{"formula": "silicon dangling bond with two Si neighbors and one O neighbor, near the interface between Si(001) and HfSiO4", "case": "0.7 Å into the Si from interface 1, the upper (001) face of Si against HfSiO4, total charge 0, reaction: Si• + H2O → Si-OH + H", "xc": "r2SCAN", "remark": "one path at one site in one model; the start was held apart, and is no minimum; the released atom ends up bonded, not free; the path dips below its start; not checked against measurements", "energy of the initial state relative to the neutral dangling bond alone and H2O in the gas [eV]": 0.00}
{"formula": "Ga/F co-doped SrZrO3 perovskite (1 Ga replacing Zr and 1 F replacing O per 8 f.u.)", "case": "most stable configuration found, fully relaxed, P1 symmetry, pseudocubic a ≤ b ≤ c, clamped single-domain values at 0 K", "xc": "r2SCAN+rVV10 with PBEsol's Born charges and ε∞", "remark": "this method missed its lab check; the cell is polar, so this may be a frozen ferroelectric's response", "mean static permittivity": 31.2, "static permittivity along a": 29.7, "static permittivity along b": 29.6, "static permittivity along c": 34.3}
{"formula": "gaseous CoCp(PH3)", "case": "name: (cyclopentadienyl)(phosphine)cobalt", "xc": "G0W0@ωB97X-D3(BJ)//ωB97X-D3(BJ)", "remark": "not checked against measurements", "binding energy of occupied level 19 (counted from the highest, with levels of like energy grouped) [eV]": 14.2, "binding energy of occupied level 20 (counted from the highest, with levels of like energy grouped) [eV]": 14.2, "binding energy of occupied level 21 (counted from the highest, with levels of like energy grouped) [eV]": 17.0, "binding energy of occupied level 22 (counted from the highest, with levels of like energy grouped) [eV]": 17.4, "binding energy of occupied level 23 (counted from the highest, with levels of like energy grouped) [eV]": 21.5, "binding energy of occupied level 24 (counted from the highest, with levels of like energy grouped) [eV]": 21.9}
{"formula": "diamond cubic Si", "sg": "Fd-3m", "case": "interstitial Si, net spin 0 μB at charge 0 and 1 μB at charge -1", "xc": "DD-r2SCAN", "remark": "from an extrapolated curve; such barriers missed their lab check, and real ones can be far lower", "classical capture barrier from the configuration-coordinate curves (electron capture at charge 0) [eV]": 0.01}
{"formula": "Fe(110) with a single adatom", "case": "reaction Fe* + Hhfac(g) → Fe(hfac)* + 0.5 H2(g) at the added Fe atom (originally bonded to 4 Fe), simulation cell with a 1.44 nm² cross-section parallel to the surface", "xc": "RPBE//r2SCAN+rVV10", "remark": "not checked against measurements", "reaction energy of the ligand's uptake [eV]": -0.42}
{"formula": "crystalline Ti(tBuC5H4)2Cl2", "case": "molecular solid, space group P212121, 4 formula units in the primitive cell", "xc": "PBE0-D4//rev-vdW-DF2", "remark": "the same calculation in rev-vdW-DF2 missed its lab check on differences between like compounds", "static sublimation energy (no vibrations) [kJ/mol]": 124.2, "sublimation enthalpy at 298 K [kJ/mol]": 119.2, "D4 dispersion part of the static sublimation energy [kJ/mol]": 117.7}
{"formula": "2H-aluminum nitride", "case": "P dopant on an Al site (P_Al), total magnetic moment 1 μB for q = -3 and 0 μB for q = -4", "xc": "HSE06", "remark": "one charge is never the lowest (negative U); an unsure charge correction", "transition level above valence band (-3/-4) [eV]": 5.46, "transition level below conduction band (-3/-4) [eV]": 0.13}
{"formula": "4H-silicon carbide", "sg": "P6_3mc", "case": "Al dopant on a C site (Al_C), at the k site of C, total magnetic moment 2 μ_B for q = +3 and 1 μ_B for q = +2", "xc": "HISS", "remark": "the spin is unsure; the same atoms are lower as another defect; this method missed its lab check", "transition level above valence band (+3/+2) [eV]": 0.90, "transition level below conduction band (+3/+2) [eV]": 2.78}
{"formula": "H2 on the Ru(10-15) surface at a 2,3-dimethyl-1,3-butadiene precoverage of 1.8 molecules nm⁻²", "case": "1.69 nm² cell, dmbd: 2,3-dimethylbutadiene", "xc": "r2SCAN+rVV10//rev-vdW-DF2", "remark": "the same calculation in rev-vdW-DF2 missed its lab check on clean surfaces; an adsorbed state may be short-lived; it may split as it lands; the clean surface's cell may differ in width", "change in adsorption energy from the clean surface (positive if weaker) [eV]": 0.06}
{"formula": "amorphous In2O3", "case": "O atom (bonded to 4 In; to 3 In without the defect; 3.02 Å from the defect) at interstitial H (charge -1; as a hydroxyl; nearest metals In at 2.6 Å, In at 2.7 Å, In at 2.8 Å, In at 2.8 Å and In at 2.9 Å)", "xc": "LAK on r2SCAN geometries", "remark": "such values missed their lab check; a learned potential made the glass; metals trap two of the electrons, and in HSE06 such forms are almost never as stable as charge +1; includes a lasting rearrangement of the glass", "quadrupole coupling C_Q of ¹⁷O [MHz]": 1.15}
{"formula": "beta-gallium(III) oxide", "case": "Fe–Zn complex (Fe_Ga–Zn_Ga), charge +1, spin 3/2, on the Ga site with 4 O at a mean 1.84 Å and the Ga site with 6 O at a mean 2.00 Å, about C1 symmetry, nucleus: Zn with 4 O at 1.88 to 2.07 Å, part of the defect, 3.43 Å from the atom with the most spin", "xc": "HSE06", "remark": "the ground state is unsure; the isotropic part lacks core polarization", "principal ⁶⁷Zn hyperfine value (smallest in size) [MHz]": 0.58, "principal ⁶⁷Zn hyperfine value (middle in size) [MHz]": -0.71, "principal ⁶⁷Zn hyperfine value (largest in size) [MHz]": -0.82}
{"formula": "non-crystalline Ga-Zn oxide of metal composition Ga:Zn = 1:5", "case": "O atom (bonded to 2 Ga and 1 Zn at 1.81 to 1.95 Å), defect-free, melt-quenched sample 6", "xc": "HSE06 on r2SCAN geometries", "remark": "such values missed their lab check; a learned potential made the glass", "quadrupole coupling C_Q of ¹⁷O [MHz]": 5.43}
{"formula": "a rearranged form of hydroxylated hexagonal La2O3(0001), with OH, after adsorbing 5.0 HF per nm²", "case": "1.20 nm² cell", "xc": "r2SCAN+rVV10", "remark": "a rebuilt layer, which a real surface needn't reach; from a provisional projection", "mean ICOHP of the intact back bonds to O before the modification (surface La bonded to 1 H of the added atoms) [eV]": -3.32, "mean ICOHP of the intact back bonds to O after the modification (surface La bonded to 1 H of the added atoms) [eV]": -3.00}
{"formula": "clean (10-10)-oriented GaN surface", "case": "N atom (in C6H16NSi; bonded to 2 C and Si, and to Ga of the surface) of reacted SiH3(NiPr2) (split into C6H16NSi (on Ga and N) and H (on Ga)), areal coverage of 1.01 per square nanometer", "xc": "r2SCAN ΔSCF on r2SCAN+rVV10 geometries", "remark": "not checked against measurements; other products may be lower", "core-level N 1s binding-energy shift (relative to N bonded to 2 C and Si in gaseous SiH3(NiPr2)) [eV]": 0.76, "initial-state part of the N 1s shift (relative to N bonded to 2 C and Si in gaseous SiH3(NiPr2)) [eV]": 2.59, "final-state (screening) part of the N 1s shift (relative to N bonded to 2 C and Si in gaseous SiH3(NiPr2)) [eV]": -1.83}
{"formula": "polar Pca2₁ HfO2 with cation-site fractions of 6.25% La and 6.25% Nb", "case": "epitaxial constraint: polar phase (001), biaxial strain 0%, orientation of lowest energy for this phase, 1 SQS, Hf28La2Nb2O64", "xc": "r2SCAN+rVV10", "volume per cation site [Å³]": 33.78, "mean in-plane stress (positive if tensile) [GPa]": 0.0}
{"formula": "normal Si-O bond in the near-interface region of SiO2 on Si-strained Si0.75Ge0.25(001)", "case": "0.8 Å into the amorphous SiO2 from interface 1, total charge 0, reaction: Si-O + H2O → Si-OH + H-O", "xc": "r2SCAN + harmonic transition-state theory", "remark": "one path at one site in one model; the bonds that change differ from those named; only H's modes are counted, with one too many at the saddle; no tunnelling; not checked against measurements", "kinetic isotope effect on the forward rate, hydrogen over deuterium (at 125 °C)": 2.0, "kinetic isotope effect on the forward rate, hydrogen over deuterium (at 400 °C)": 1.5, "kinetic isotope effect on the reverse rate, hydrogen over deuterium (at 125 °C)": 1.8, "kinetic isotope effect on the reverse rate, hydrogen over deuterium (at 400 °C)": 1.4}
{"formula": "the gas-phase protolysis RhCl3 + (CH3)2NNH2 → Rh(CH3N(CH3)NH)Cl2 + HCl", "xc": "ωB97X-D3(BJ)", "H-N distance (reacting bond in the second reactant) [Å]": 1.01, "H-N Mayer bond order (reacting bond in the second reactant)": 0.99}
{"formula": "zinc-blende cadmium telluride", "sg": "F-43m", "case": "Ge dopant on a Cd site (Ge_Cd), total magnetic moment 0 μB for q = +2 and 1 μB for q = +1", "xc": "HISS", "remark": "such values missed their lab check", "emission width at 0 K (electron capture at charge +2) [eV]": 0.19, "emission width at 0 K (hole capture at charge +1) [eV]": 0.17}
{"formula": "cubic diamond (carbon)", "case": "Ge–C complex (Ge_C–C_i), charge -1, spin 1/2, about Cs symmetry, nucleus: C with 4 C at 1.44 to 1.60 Å, 2.26 Å from the atom with the most spin, mean of 2 alike", "xc": "PBEsol on HSE06 geometries", "isotropic ¹³C hyperfine coupling a [MHz]": 30.4, "axial ¹³C hyperfine coupling b (A∥ = a + 2b) [MHz]": 3.28, "net spin on the atom (in its Voronoi cell) [electrons]": 0.028}
{"formula": "rutile SnO2, clean (110) surface", "case": "ordered monolayer of the carboxylic acid C12H25NO2 (R-COOH → RCOO* + H*, R = 11-aminoundecyl, H* on a surface anion), 3.11 molecules/nm², 2 per cell", "xc": "optB88-vdW on rev-vdW-DF2 geometries", "remark": "not checked against measurements; sensitive to the slab's thickness", "reaction energy per molecule (from the uncoated surface and the gas, negative if favourable) [eV]": -3.71}
{"formula": "gas-phase protolysis Ta((CH3)3CN)(N(CH3)2)3 + CH3OH → Ta((CH3)3CN)(N(CH3)2)2(CH3O) + HN(CH3)2", "xc": "transition-state theory with Eckart tunneling on PBE0-D3(BJ)//ωB97X-D3(BJ)", "remark": "the same calculation in ωB97M-V missed its lab check on rates; overstated, as the saddle lies below the reactants", "log10 of the rate constant in cm³ molecule⁻¹ s⁻¹ (100 °C, high-pressure limit)": -12.1, "log10 of the rate constant in cm³ molecule⁻¹ s⁻¹ (200 °C, high-pressure limit)": -12.7, "log10 of the rate constant in cm³ molecule⁻¹ s⁻¹ (300 °C, high-pressure limit)": -13.0, "log10 of the rate constant in cm³ molecule⁻¹ s⁻¹ (400 °C, high-pressure limit)": -13.2}
{"formula": "Co(iPr-dad)2 adsorbed on Co/Si-terminated CoSi(100) precovered with 0.6 iPr-dad per nm²", "case": "1.56 nm² cell, iPr-dad: 1,4-diisopropyl-1,4-diazabutadiene", "xc": "r2SCAN+rVV10//rev-vdW-DF2", "remark": "the same calculation in rev-vdW-DF2 missed its lab check on clean surfaces; the energy of spin polarization is rev-vdW-DF2's; the slab's lower magnetic state isn't used", "adsorption energy (negative if bound) [eV]": -1.44, "change in adsorption energy from the clean surface (positive if weaker) [eV]": 0.68}
{"formula": "polar orthorhombic (Pca21) HfO2 with Sc on 3.12% of the cation sites and P on 3.12% of the cation sites", "case": "stress-free, one quasi-random Hf30ScPO64 cell", "xc": "r2SCAN", "remark": "not checked against measurements", "Hill bulk modulus [GPa]": 201, "Hill shear modulus [GPa]": 104}
{"formula": "rhombohedral yttrium oxyfluoride", "case": "Se dopant on an O site (Se_O)", "xc": "r2SCAN", "distance from the Se atom to its nearest neighbour, O (charge +6) [Å]": 1.71, "displacement of the Se atom from the lattice site (charge +6) [Å]": 2.26, "distance from the Se atom to its nearest neighbour, O (charge +4) [Å]": 1.85, "displacement of the Se atom from the lattice site (charge +4) [Å]": 1.95, "distance from the Se atom to its nearest neighbour, O (charge +2) [Å]": 1.85, "displacement of the Se atom from the lattice site (charge +2) [Å]": 0.40}
{"formula": "adsorbate-free W (110) facet", "case": "B atom (in BH2; bonded to 2 H, and to 4 W of the surface) of the adsorbed product of the step BH3 → BH2* + H*, areal coverage of 0.88 per square nanometer", "xc": "r2SCAN ΔSCF on r2SCAN+rVV10 geometries", "remark": "its lab check passed, but had no case like this; the product may have lower forms", "core-level B 1s binding energy (from the Fermi level, calibrated to one measured line) [eV]": 188.21}
{"formula": "Mg diffusion along the Σ5 (310)[001] symmetric tilt grain boundary in fcc Al", "xc": "r2SCAN", "remark": "this method missed its lab check", "activation energy including any defect formation (along [001]) [eV]": 1.43, "activation energy including any defect formation (along [1-30]) [eV]": 1.60, "activation energy in the easiest direction minus the bulk's [eV]": -0.02, "activation energy in the easiest direction minus the bulk's, plus the segregation energy [eV]": -0.62}
{"formula": "(2×1)-reconstructed Ge(100) surface with each dimer atom capped by one H", "case": "adsorbed product of the step Ge-H* + Ti(NMe2)4 → Ge-Ti(NMe2)3* + HNMe2, areal coverage of 0.78 per square nanometer", "xc": "r2SCAN on r2SCAN+rVV10 geometries", "remark": "the product may have lower forms", "shift of the vacuum level by the adsorbate (relative to the adsorbate-free surface) [eV]": -0.95}
{"formula": "monoclinic zirconium dioxide", "sg": "P2_1/c", "case": "Al–Al complex (Al_Zr–Al_Zr), charge -1, spin 1/2, about C1 symmetry, nucleus: Al with 6 O at 1.88 to 2.01 Å, part of the defect, 1.92 Å from the atom with the most spin", "xc": "HSE06", "remark": "this charge is never the stable one; the isotropic part lacks core polarization", "isotropic ²⁷Al hyperfine coupling a [MHz]": -21.1, "axial ²⁷Al hyperfine coupling b (A∥ = a + 2b) [MHz]": 1.07}
{"formula": "ZrO2 in the monoclinic P21/c structure, Sr content 3.12% of cation sites, oxygen-vacancy content 1.56% compensating and 3.12% uncompensated, per oxygen site", "case": "zero pressure, one Zr31SrO61 SQS", "xc": "r2SCAN+rVV10", "monoclinic angle [degrees]": 98.7, "volume per cation site [Å³]": 35.04}
{"formula": "the aqueous reaction Si(OH)3(OC(O)(CH3)) + H3PO4 → CH3COOH + Si(OH)3(OP(O)(OH)2)", "case": "undissociated molecules at 1 mol/L in pure water, no explicit solvent", "xc": "PBE0-D3(BJ)/SMD//B3LYP-D4", "remark": "checked against only a few measurements", "Gibbs energy of reaction at 25 °C [kJ/mol]": -17.9}
{"formula": "amorphous In-Ga-Zn-O (In:Ga:Zn = 3:2:1)", "case": "O atom (bonded to 3 Ga and 1 Zn at 1.89 to 2.35 Å), defect-free, melt-quenched sample 4", "xc": "r2SCAN", "remark": "such values missed their lab check; a learned potential made the glass", "quadrupole coupling C_Q of ¹⁷O [MHz]": 4.29, "field-gradient asymmetry η": 0.26}
{"formula": "Ruddlesden-Popper Sr4Ti3O10 with 1 La and 1 Na substituting for Sr per 2 formula units", "case": "most favorable arrangement found, P1 symmetry, no external stress", "xc": "PBEsol", "remark": "not checked against measurements; the Ruddlesden-Popper cell can't hold tilts that may lower it", "lowest zone-center optical phonon (34-atom cell, no LO-TO splitting) [cm-1]": 58, "highest zone-center optical phonon (34-atom cell, no LO-TO splitting) [cm-1]": 818}